Simulation summary

ordered W$_{0.5}$Mo$_{0.5}$Te$_2$ (P$\bar{6}$m2, hexagonal) was studied in DFT (r2SCAN), where its calculated widest gap in the density of states around E$_F$ equals 0.842 eV and its calculated gap between the highest occupied and lowest unoccupied levels equals 0.842 eV.
C54 TiGe$_2$ (100) (Fddd, orthorhombic) (3.8 Å thick) was studied in optB88-vdW, where its near-Fermi-level density of states (DOS, window half-width ≈ 0.2 eV) equals 0.647 states/eV per atom.
Within DFT-PBEsol, TiWGe$_2$Si$_2$ (110) (F222, orthorhombic) (4.1 Å thick) is found to have a near-Fermi-level density of states (DOS, window half-width ≈ 0.2 eV) of 0.560 states/eV per atom.
ordered PdGe$_{0.5}$Si$_{0.5}$ (Pmc2$_1$, orthorhombic) was studied in DFT-PBE, where its unit-cell parameter a equals 3.500 angstrom, its unit cell dimension b equals 6.275 angstrom, its length of lattice vector c equals 5.764 angstrom, its density equals 8.225 g cm⁻³, its average nearest-neighbor distance ⟨d$_{NN}$⟩ equals 2.485 angstrom and its minimum interatomic distance equals 2.449 angstrom.
Sc$_4$AlInN$_6$ (010) (C2/m, monoclinic) (14.0 Å thick) was studied in DFT (r2SCAN), where its conduction band minimum below the vacuum level equals 2.56 eV.
rhombohedral Bi2Te3 (R-3m) was studied in r²SCAN+rVV10, where its reciprocal of the direction-averaged inverse hole effective mass equals 0.159 m0. Experiment gives Bi2Te3 (R-3m) a hole mass of 0.21 m_e (300 K).
Within PBE+D3(BJ), a neutral gallium self-interstitial (Ga$_{\mathrm{i}}$) in InGa$_3$TeSe$_3$ (P3m1, trigonal) (32-atom supercell, -2.4% in-plane biaxial strain, (0001)-oriented in the ordered crystal's frame) is found to have a maximum displacement of a host atom from its unrelaxed position of 0.290 angstrom.
InSn (010) (Cmme, orthorhombic) (4.6 Å thick) was studied in DFT-PBE, where its vacuum work function equals 4.03 eV.
cubic BAs (F-43m) was studied in DFT (LDA), where its bulk elastic modulus equals 144 GPa. When it is measured, the bulk modulus is 142 GPa (cubic, single crystal).
Within DFT (r2SCAN), a neutral missing zinc atom (v$_{\mathrm{Zn}}$) (site 1 of 3) in ordered Mg$_{0.25}$Zn$_{0.75}$O (P3m1, trigonal) (vs. pure elements, 32 atoms/cell) is found to have a defect formation enthalpy ΔH$_f$ of 6.16 eV.
Within DFT (r2SCAN), a neutral titanium self-interstitial (Ti$_{\mathrm{i}}$) in TiNbAlC (P$\bar{3}$m1, trigonal) (32-atom host supercell) is found to have a maximum displacement of a host atom from its unrelaxed position of 1.729 angstrom.
A neutral missing tin atom (v$_{\mathrm{Sn}}$) (next to 6 Se) in SnSSe (P3m1, trigonal) (vs. pure elements, 24 atoms/cell) was studied in PBE+D3(BJ), where its defect formation enthalpy ΔH$_f$ equals 2.92 eV.
Within HSE03, GaAlNP (11$\bar{2}$0) (P3m1, trigonal) (3.5 Å thick) is found to have a calculated VBM–CBM gap of 3.23 eV.
Germanium substituting for arsenic (Ge$_{\mathrm{As}}$) (site 1 of 4) in ordered InP$_{0.2}$As$_{0.8}$ (R3m, rhombohedral) (doped with 6.25% germanium) was studied in DFT (r2SCAN), where its unit-cell parameter a equals 4.283 angstrom, its length of lattice vector c equals 52.76 angstrom, its mean distance between the dopant and its 4 nearest neighbours equals 2.616 angstrom and its volume change per atom equals 0.058 %.
O substituting for N (next to 2 Ge and 2 Hf) in Hf3Ge3N8 (Imm2) (1 in 16) was studied in DFT-PBE (remark: doubtful: it includes the strain energy of another functional's geometry), where its substitution energy E$_{sub}$ equals -2.50 eV.
The (0001) surface of hcp Ni (P63/mmc) (12.1 Å film) was studied in WC, where its calculated VBM–CBM gap equals 0.00 eV. Experiment gives bulk Ni (Fm-3m) a band gap of 0 eV (a metal, no gap).
Potassium substituting for lanthanum (K$_{\mathrm{La}}$) in LaVGe$_3$ (P6$_3$/mmc, hexagonal) (1 of 6 replaced) was studied in LAK (remark: doubtful: it includes the strain energy of another functional's geometry), where its substitution energy E$_{sub}$ equals 2.44 eV.
Tungsten substituting for tantalum (W$_{\mathrm{Ta}}$) (site 1 of 2) in ordered Ta$_{0.6}$Nb$_{0.4}$C (C2/m, monoclinic) (doped with 16.7% tungsten) was studied in DFT-PBEsol, where its unit-cell parameter a equals 10.40 angstrom, its unit cell dimension b equals 3.137 angstrom, its length of lattice vector c equals 7.681 angstrom, its mean distance between the dopant and its 6 nearest neighbours equals 2.202 angstrom and its volume change per atom equals -0.713 %.
Within DFT (r2SCAN), a neutral missing chlorine atom (v$_{\mathrm{Cl}}$) in ordered KBr$_{0.5}$Cl$_{0.5}$ (P4/mmm, tetragonal) (32-atom host supercell) is found to have a total magnetic moment per cell of 1 Bohr magnetons and a largest atomic spin magnetic moment of 0.014 Bohr magnetons.
Al$_2$AsBi (11$\bar{2}$0) (R3m, rhombohedral) (8.5 Å thick) was studied in PET-MAD-S 1.6 (machine-learned potential), where its specific surface energy equals 0.51 J/m².
Within PW91, Li$_2$HCl (11$\bar{2}$0) (R$\bar{3}$m, rhombohedral) (15.0 Å thick) (remark: doubtful: it includes the strain energy of another functional's geometry) is found to have a specific surface energy of 0.19 J/m².
Within r²SCAN+rVV10, boron substituting for carbon (B$_{\mathrm{C}}$) (site 2 of 2) in Pb$_3$C$_2$Ge (P3m1, trigonal) (doped with 25% boron) is found to have a near-Fermi-level density of states (DOS, window half-width ≈ 0.4 eV) of 0.217 states/eV per atom.
A sheet of HAlO2 (Cmc21) (2 layers) was studied in PBE+D3, where its VBM depth below vacuum equals 5.80 eV.
Within DFT-PBEsol, a neutral C vacancy in 2H-SiC (P63mc) (48-atom cell) is found to have a largest atomic spin magnetic moment of 0.095 Bohr magnetons.
A sheet of ordered MoS$_{1.5}$Se$_{0.5}$ (C2/m, monoclinic) (1 layer thick) was studied in DFT (LDA) (remark: doubtful), where its conduction band minimum below the vacuum level equals 4.29 eV.
Within DFT-PBEsol, Sc$_2$InGaN$_4$ (Pmm2, orthorhombic) is found to have an average bond length from Ga to its 6 closest atoms of 2.210 angstrom.
Zn4SeSTe2 (P-42m) was studied in GLLB-SC, where its calculated VBM–CBM gap equals 1.83 eV.
Zn$_3$Ag (Imm2, orthorhombic) was studied in DFT-PBEsol (remark: doubtful: the cell and its end members may not have kept one structure), where its mixing energy relative to Zn and Ag in the P63/mmc structure equals -54.23 meV/atom.
Within MACE-MPA-0 (machine-learned potential), iron substituting for ruthenium (Fe$_{\mathrm{Ru}}$) in RuRhAgAl (F$\bar{4}$3m, cubic) (1 of 8 replaced) is found to have a substitution energy E$_{sub}$ of -0.24 eV.
ZrN (P6$_3$/mmc, hexagonal) was studied in DFT-PBE, where its near-Fermi-level density of states (DOS, window half-width ≈ 0.4 eV) equals 0.281 states/eV per atom.
Within DFT-PBEsol, a neutral K vacancy in K2AlF5 (P4/mmm) (32-atom cell) is found to have an average outward displacement of the defect's nearest neighbors of 0.090 angstrom and a maximum displacement of a host atom from its unrelaxed position of 0.228 angstrom.
cubic CsO$_4$Cl (001) (F$\bar{4}$3m, cubic) (16.2 Å thick) was studied in PBE0@PBE, where its calculated min. direct gap equals 8.094 eV.